crystal  space group  case  functional  remark  result
Ag2UF8  I4/mmm  -  PBEsol+U+SOC  doubtful  electron effective mass 8.80 m_e
silica  P6_322  -1.6% [11-20] uniaxial strain  DFT (LDA)  doubtful  hole mass (harmonic mean over directions) 1.624 m_e
RbUF6  R-3  -  DFT-PBEsol  -  lowest optical phonon at the zone centre (negative if imaginary) 51.22 cm⁻¹
MnFePtNi5  Amm2  lattice parameters set to MnFeCoNi5 values  DFT-r2SCAN  -  longitudinal speed of sound in a polycrystal 6.214 km/s; transverse speed of sound in a polycrystal 3.306 km/s; elastic Debye temperature 493.8 K
Co6BGa2  P-62m  -  DFT-r2SCAN  doubtful  volume 10.9 Å³/atom
SrMoS3  Pm-3m  -  PBEsol+DMFT  -  largest lasting moment of a d shell in the paramagnet 0.453 μB; largest instantaneous moment of a d shell 1.851 μB; mass enhancement of the quasiparticles 1.299
GeSe3  P2_1/m  -  vdW-DF2  -  formation energy -0.10 eV/atom
SrCaSnP2  Cmc2_1  -  PET-MAD-S 1.6 (machine-learned potential)  -  bulk modulus 44 GPa
Zr4N5  I4/m  -  PET-OMAD-S (machine-learned potential)  -  shear modulus (Hill average) 133.9 GPa; Young's modulus (Hill average) 329.4 GPa; elastic constant C11 362.6 GPa; elastic constant C12 53.16 GPa; elastic constant C13 151.9 GPa; elastic constant C33 429.9 GPa
Nb4CoNi3Ge4  I-42m  -  PET-OMat-S (machine-learned potential)  -  lowest optical phonon at the zone centre (negative if imaginary) 109.0 cm⁻¹
LaPd4Zn  P-6m2  -  SevenNet-0 (machine-learned potential)  -  shear modulus (Hill average) 26.25 GPa; Young's modulus (Hill average) 73.74 GPa; energy relative to the Cmmm structure 69.09 meV/atom; Poisson's ratio (Hill average) 0.405; longitudinal speed of sound in a polycrystal 4.207 km/s; transverse speed of sound in a polycrystal 1.684 km/s
Ag2CuAlSe4  I-4  +1.2% uniaxial strain along [001]  PET-MAD-S 1.6 (machine-learned potential)  -  volume 23.9 Å³/atom
V2WSi6  C222  -  PBEsol+DMFT  -  largest lasting moment of a d shell in the paramagnet 0.234 μB; largest instantaneous moment of a d shell 1.831 μB; mass enhancement of the quasiparticles 1.190
InAl4P4Sb  R3m  +1% (0001) biaxial strain  DFT-PBEsol  doubtful: the gap is so narrow that the bands may be inverted  hole mass (harmonic mean over directions) 0.272 m_e
Li2AlBSe4  I-4  -  RPA@r²SCAN  doubtful: it includes the strain energy of another functional's geometry  formation energy -0.99 eV/atom
CsInI3  R-3  +1.5% (0001) biaxial strain, out-of-plane dimension fixed  DFT-r2SCAN  -  energy relative to the unstrained cell 2.065 meV/atom; mean in-plane stress, positive in tension 0.491 GPa
Ti4InAs3  P6_3/mmc  -  HSE12  -  computed band gap 0.00 eV
Fe2WCSn  P4/mmm  -1% biaxial strain in the (001) plane  DFT-PBEsol  -  volume 12.5 Å³/atom
Ru2Ni  Pnma  -  DFT-r2SCAN  -  volume 12.6 Å³/atom
mercurous iodide  I4/mmm  -  GW (G₀W₀@r²SCAN)  -  computed smallest direct gap 3.210 eV
CdSrSc4O8  P-31m  -  SCAN+rVV10  -  electron effective mass 0.52 m_e
B5PAs3Sb  R3m  -0.5% (0001) biaxial strain  r²SCAN+D3(BJ)  -  computed smallest direct gap 1.771 eV
MgLa2GeO6  R-3  -3% biaxial strain in the (0001) plane  mBJ  doubtful  electron effective mass 1.90 m_e
Rb2LiI3Br6  C2/m  -  mBEEF  doubtful: it includes the strain energy of another functional's geometry  formation energy -1.08 eV/atom